{"formula": "amorphous SiO2 with 1.4 free OH per nm²", "case": "etch step (*O)3SiF + HF(g) + NH3(g) → (*O)2SiF2 + *OH + NH3(g) (HF breaking the Si-O back bond, with NH3 as the proton's relay), at the Si that starts bonded to F at 1.58, O at 1.63, O at 1.63 and O at 1.65 Å, whose 1.65 Å bond breaks, 1.45 nm² cell", "xc": "HSE06-D3(BJ)//r2SCAN+rVV10 with a ωB97M-V cluster correction", "remark": "not checked against measurements; one patch of a glass that a learned potential made; one site of one small amorphous model; the surface is metastable, as it has a lower form", "co-adsorption energy of both molecules before reaction (negative if bound) [eV]": -1.10, "reaction energy (from the separated reactants to the separated products) [eV]": -1.99, "reaction energy (from the separated reactants to the adsorbed products, before desorption) [eV]": -2.54, "desorption energy of the gaseous product [eV]": 0.55}